Simulation summary

crystal, case, functional, remark, ¹³C Fermi contact term a [MHz], b(¹³C) (where A∥ = a + 2b) [MHz], N↑ − N↓ in the atom's Voronoi cell [electrons]
cubic diamond (carbon), "substitutional Tc, charge 0, spin 1/2, about D2d symmetry, nucleus: C with 3 C at 1.50 to 1.51 Å and 1 Tc at 1.83 Å, 1.83 Å from the atom with the most spin, mean of 4 alike", DD-PBE0 on HSE06 geometries, -, -14.1, 0.72, 0.012
4H-silicon carbide, "F–Ga complex (F_C–Ga_Si), 4H polytype, charge +1, spin 1/2, on the hexagonal site of Si and the quasi-cubic site of C, about C1 symmetry, nucleus: C with 4 Si at 1.85 to 1.89 Å, 1.85 Å from the atom with the most spin", PBEsol on HSE06 geometries, this charge is never the stable one, 1.32, 3.41, 0.036